DFT results

bare W(110), TiCl4 adsorbed, 1.13 nm² cell, gas at 10 Pa | transition-state theory on rev-vdW-DF2//r2SCAN+rVV10 (remark: this method missed its lab check on desorption) | common logarithm of the fraction of sites occupied by the intact molecule at equilibrium at 250 °C, disregarding reactions: 0.0
H-transfer step from adsorbed NHNH to the Ni(111) surface, NHNH* → NHN* + H* | harmonic transition-state theory on rev-vdW-DF2 (remark: this method missed its lab check on barriers) | log10(k_1/s⁻¹), forward step, T = 200 °C: 4.5 | log10(k_1/s⁻¹), forward step, T = 300 °C: 6.1 | log10(k_1/s⁻¹), forward step, T = 400 °C: 7.2 | log10 of the reverse rate constant in s⁻¹ at 300 °C, per site at unit coverages: 2.5 | common logarithm of the reaction probability per molecule striking the surface from the gas at 300 °C: 0.0
monoclinic ZrO2 [P21/c], W on Zr's site, net spin 1 μB at charge +1 and 2 μB at charge 0 | HSE06 (remark: such values missed their lab check) | relaxation energy in charge state +1, from the equilibrium geometry of charge state 0: 0.96 eV | S_HR in charge state +1, from the geometry of charge state 0: 17 | effective vibrational energy ħΩ of the charge +1 state along the +1/0 configuration coordinate: 48 meV | relaxation energy in charge state 0, from the equilibrium geometry of charge state +1: 0.98 eV | S_HR in charge state 0, from the geometry of charge state +1: 18 | effective vibrational energy ħΩ of the charge 0 state along the +1/0 configuration coordinate: 47 meV
wurtzite-structure GaN containing 16.7 at.% zinc and 8.33 at.% tantalum relative to total cations, fully relaxed, single Ga36Zn8Ta4N48 SQS, single domain | r2SCAN+rVV10 (remark: this method missed its lab check) | piezoelectric coefficient d33: 3.7 pm/V | piezoelectric coefficient d31: -1.7 pm/V | piezoelectric coefficient d15: -3.1 pm/V | film piezoelectric modulus d33,f under substrate clamping, along c: 2.64 pm/V
OH-terminated amorphous Al2O3 (7.2 OH nm⁻²), reaction Mo(PhEt)2 → Mo(PhEt)* + PhEt (Mo(PhEt)2 = bis(ethylbenzene)molybdenum), 2.22 nm² surface unit cell | r2SCAN+rVV10 (remark: one patch of a glass that a learned potential made; other bonds change too; the slab has a lower form) | newly formed Mo-O bond length in the product: 2.33 Å
gas-phase reaction Nb(OEt)5 + H2 → NbH(OEt)4 + EtOH | ωB97M(2)//PBE0-D3(BJ) (remark: not checked against measurements; the saddle lies below the separated products) | one-step activation enthalpy at 298 K relative to the separated reactants: 110.4 kJ mol⁻¹
amorphous InGaO_x (In/Ga = 1/1), H atom (of a hydroxyl; nearest O at 0.970 and 2.25 Å; its O has Ga at 1.94 Å (which has 4 O), In at 2.15 Å (5 O)) at interstitial H (charge -1; as a hydroxyl; nearest metals Ga at 2.4 Å, In at 2.6 Å, Ga at 2.9 Å, Ga at 3.0 Å and Ga at 3.1 Å) | r2SCAN (remark: such values missed their lab check, which had only other elements; a learned potential made the glass; metals trap two of the electrons, and in HSE06 such forms are almost never as stable as charge +1; includes a lasting rearrangement of the glass) | ²H NMR quadrupolar coupling parameter C_Q: 0.285 MHz | asymmetry η_Q of the quadrupole coupling tensor: 0.04
amorphous InGaO_x (In/Ga = 3/1), In atom (bonded to 5 O; 3.68 Å from the defect) at an O vacancy (charge +2; the missing O was bonded to 3 In; nearest metals In at 2.2 Å, In at 2.3 Å, In at 2.3 Å, In at 3.6 Å and In at 3.6 Å) | r2SCAN (remark: such values missed their lab check, which had only other elements; a learned potential made the glass) | nuclear quadrupole interaction constant C_Q(¹¹⁵In): -244 MHz | asymmetry η_Q of the quadrupole coupling tensor: 0.43
clean RuAl(110), surface Ru atom (bonded to 6 Al and 4 Ru, and to N of the adsorbate; 0.1 Å above the adsorbate-free surface's top heavy atom) beside intact adsorbed NH3, adsorption density 1.00 nm⁻² | RPBE ΔSCF on r2SCAN+rVV10 geometries (remark: its lab check passed, but had no case like this; its calibration, in a metal, may not carry over) | Ru 3d5/2 core-level binding energy relative to E_F (calibrated against one experimental peak): 278.90 eV
gaseous Zr(MeCp)⁻, triplet, anion of: (methylcyclopentadienyl)zirconium | ωB97X-D3(BJ) | zero-point energy correction: 3.007 eV
Si(111), with one F on each top Si atom, etch step (*Si)3Si• + NF3(g) → (*Si)3SiF + NF2(g) (the dangling bond taking F from NF3), 1.15 nm² cell | rev-vdW-DF2//r2SCAN+rVV10 (remark: not checked against measurements) | energy of adsorption before the reaction step (negative if bound): -0.16 eV | reaction energy from the separated reactants to the separated products: -2.95 eV | ΔE_rxn (separated reactants → adsorbed products, before desorption): -3.04 eV | E_des(product): 0.09 eV
reaction [Pt(H2O)4]²⁺ + C2O4²⁻ ⇌ [Pt(C2O4)(H2O)2] + 2 H2O in aqueous solution, ligand, in any protonation state: oxalate | PBE0-D3(BJ)/SMD//B3LYP-D4 with 12 explicit outer waters (remark: the same calculation in ωB97M-V/SMD missed its lab check; the method's mean absolute error on like measurements is 2.2 log units) | log10 of the complex formation constant at 25 °C: 11.2
polar orthorhombic (Pca21) HfO2 with Mg on 3.12% of the cation sites and compensating vacancies on 1.56% of the O sites, (001) film at +2% biaxial strain, one quasi-random Hf31MgO63 cell, single domain, axis 1 the long one and 3 along the polarization as counted from fluorite | PBEsol (remark: not checked against measurements) | piezoelectric charge constant d33,f of a clamped film, perpendicular to the film plane: -5.45 pm/V
non-crystalline In–Ga–Zn oxide with [In]:[Ga]:[Zn] = 3:1:2, O atom (neighbours Ga at 1.88 Å (which has 5 O), Zn at 2.08 Å (5 O), In at 2.09 Å (5 O), Zn at 2.19 Å (5 O); 3.2 Å from the defect) at an O vacancy holding one H (charge +1; as H on metal; the missing O was bonded to 3 In; nearest metals In at 2.1 Å, In at 2.2 Å, In at 2.6 Å, Zn at 3.3 Å and Zn at 3.5 Å) | r2SCAN (remark: not checked against measurements; a learned potential made the glass; without the cell's charged background, about 0.2 eV higher per unit of positive charge; with the core hole its sign may differ) | O 1s XPS binding energy shift (initial-state approximation) referenced to the mean of all O sites in the defect-free film: 0.15 eV | initial-state ΔBE(O 1s) vs. the same atom without the defect: -0.25 eV
a free-standing (101) film of 12 cation layers cut from polar orthorhombic (Pca21) HfO2, polar axis c, bare | r2SCAN on r2SCAN+rVV10 geometries (remark: not checked against measurements) | ΔE_bulk of the parent phase relative to the m-phase (P21/c): 61.7 meV per cation
Cl-for-Al substitution at the coincidence-site-lattice interface of Al3Sc(111) with O-terminated α-quartz SiO2(0001), solute on an Al site 0.5 Å from the interface, one per 0.87 nm², 3:4 cell match, 30° rotation, SiO2 strain 1.7% and 1.7% | r2SCAN (remark: not checked against measurements; an idealized interface, with no sites tried inside the SiO2; the partner has distorted; a lower structure may exist; the solute relaxes over 1 Å off that site) | segregation energy E_seg (zero: solute substituting in bulk Al3Sc, negative: bound): -3.56 eV